Simulation summary

In2O3 (Ia-3) with Mo on 3.12% of the In sites (9.5×10²⁰ cm⁻³), periodic array of neutral dopants, site beside 6 O, at the undoped r2SCAN lattice, lowest competing form, moved to the site beside 6 O, site symmetry 2 by r²SCAN (remark: not checked against measurements) → ΔE vs. the preferred site-symmetry--3 configuration 0.03 eV, average bond length around Mo 2.067 angstrom, shortest Mo nearest-neighbor distance 2.014 angstrom, largest distance from Mo to a nearest neighbor 2.170 angstrom, off-site displacement of the molybdenum atom 0.03 angstrom, magnetic moment per dopant atom 2.05 μ_B